Calculated properties

Al₂GaInO₆ [#146], uniaxial strain ∥ [11-20]: +3%; HSE06@PBE; calculated lowest direct bandgap 4.324 eV
LiCa4GaAs4 [Cm], +2.4% uniaxial strain along [001], other dimensions held; GGA-PBE; calculated lowest direct bandgap 0.253 eV
GeSi3 [R3m]; GW (G₀W₀@PBE); calculated lowest direct bandgap 1.764 eV
Zn₃MgS₂Se₂ [#156]; GGA-PBE; calculated lowest direct bandgap 1.454 eV